Computed values

We ran r2SCAN+rVV10 on Ti-doped polar orthorhombic ZrO₂ (Pca2₁) with Ti on 12.5% of cation sites (-2% biaxial strain relative to the polar phase's (111) plane, lowest-energy orientation for this phase, one Zr₂₈Ti₄O₆₄ SQS cell) (remark: not checked against measurements) and found that its calculated band gap (counting any defect levels) is 3.42 eV.
When zincblende Al₀.₇₅Sc₀.₂₅N with 8.33% of the cations replaced by Be and 8.33% of the anions by O (zero stress, one Al₃₂Sc₁₂Be₄N₄₄O₄ special quasirandom structure (SQS)) is calculated with DFT-PBEsol (remark: the same calculation in HSE06 missed its lab check), the calculated band gap (counting any defect levels) is 2.74 eV.
We ran DFT-HSE06 on La,Cl-codoped monoclinic ZrO₂ (P21/c) with La on 6.25% of cation sites and Cl on 3.12% of anion sites (zero stress, one Zr₃₀La₂O₆₂Cl₂ special quasirandom structure (SQS)) (remark: not checked against measurements) and found that its calculated band gap (counting any defect levels) is 5.16 eV.
We ran HSE06 on r2SCAN+rVV10 geometries on tetragonal (P42/nmc) ZrO2 with Ca on 3.12% of the cation sites, compensating vacancies on 1.56% of the O sites and uncompensated vacancies on 3.12% of the O sites (stress-free, one quasi-random Zr31CaO61 cell) (remark: not checked against measurements) and found that its calculated band gap (counting any defect levels) is 1.74 eV.
When lanthanum and vanadium co-doped tetragonal-phase ZrO₂ (P42/nmc), at 9.38% and 9.38% of cation sites, respectively (zero stress, one Zr₂₆La₃V₃O₆₄ special quasirandom structure (SQS)) is calculated with HSE06 on r2SCAN+rVV10 geometries (remark: not checked against measurements; the tetragonal cell is distorted, and is tetragonal only on average), the calculated band gap (counting any defect levels) is 3.73 eV.
When wurtzite ZnO with 8.33% Co on the cation sublattice (0 GPa, one Zn₄₄Co₄O₄₈ quasirandom supercell, lowest of the unconstrained ferroelectric switching paths found, 48 formula units) is calculated with HSE06 on r2SCAN+rVV10 geometries (remark: a structure has almost no gap, so the k-mesh may be too coarse), the calculated band gap (at the transition state) is 1.99 eV.
We ran HSE06 on r2SCAN+rVV10 geometries on wurtzite ZnO:Zr with 4.17% cation-site substitution and 4.17% of cation sites vacant for charge compensation (0 GPa, one Zn₄₄Zr₂O₄₈ quasirandom supercell, lowest of the unconstrained ferroelectric switching paths found, 48 formula units) and found that its calculated band gap (at the transition state) is 2.39 eV.
We ran DFT (LDA) on 2L WSi₂N₄ (parallel, AbBcBbA BcCaCcB) (ε_biaxial = +2%, registry given bottom first, anions in caps) (remark: not checked against measurements) and found that its calculated band gap is 1.36 eV.
When the antipolar o-phase of ZrO₂ with space group P 2_1/b 2_1/c 2_1/a (Pbca) (on a (101) polar-phase template at -1% epitaxial strain, each phase in its own minimum-energy orientation) is calculated with DFT-PBEsol (remark: not checked against measurements), the calculated band gap is 3.83 eV.
We ran DFT-r2SCAN on Al,H-codoped monoclinic ZrO₂ (P21/c) with Al on 6.25% of cation sites and H on 3.12% of anion sites (zero stress, one Zr₃₀Al₂O₆₂H₂ special quasirandom structure (SQS)) (remark: not checked against measurements) and found that its calculated band gap (counting any defect levels) is 3.99 eV.
When cubic zinc-blende AlN with 4.17% of the cations substituted by Li and 8.33% by Si (zero stress, one Al₄₂Si₄Li₂N₄₈ special quasirandom structure (SQS)) is calculated with r2SCAN+rVV10 (remark: the same calculation in HSE06 missed its lab check), the calculated band gap (counting any defect levels) is 2.40 eV.
When Al,P-codoped polar orthorhombic Hf₀.₅Zr₀.₅O₂ (Pca2₁) with 6.25% Al and 6.25% P on the cation sites (zero stress, one Hf₁₄Zr₁₄Al₂P₂O₆₄ special quasirandom structure (SQS)) is calculated with DFT-HSE06 (remark: not checked against measurements), the calculated band gap (counting any defect levels) is 5.46 eV.
When La-doped antipolar Pbca HfO₂ (La on 12.5% of cation sites, compensating vacancies on 3.12% of O sites) with the dopants filling adjacent cation planes normal to the polar-phase c axis one after another (relaxed lattice, Hf₂₈La₄O₆₂ simulation cell) is calculated with DFT-r2SCAN (remark: not checked against measurements), the calculated band gap (counting any defect levels) is 4.46 eV.
When cubic zinc-blende AlN with 16.7% of the cations substituted by Be and 16.7% by Ge (zero stress, one Al₃₂Be₈Ge₈N₄₈ special quasirandom structure (SQS)) is calculated with HSE06 on r2SCAN+rVV10 geometries (remark: this method missed its lab check), the calculated band gap (counting any defect levels) is 4.08 eV.
When HfO₂:Sc (Pca2₁, 6.25% cation-site substitution, 1.56% of O sites vacant for charge balance) (-1% biaxial strain relative to the polar phase's (111) plane, lowest-energy orientation for this phase, one Hf₃₀Sc₂O₆₃ SQS cell) is calculated with HSE06 on r2SCAN+rVV10 geometries (remark: not checked against measurements), the calculated band gap (counting any defect levels) is 5.05 eV.
When wurtzite ZnO with S on 2.08% of the anion sites (stress-free, Zn48O47S cell) is calculated with HSE06 on r2SCAN+rVV10 geometries (remark: this method missed its lab check), the calculated band gap (counting any defect levels) is 2.46 eV.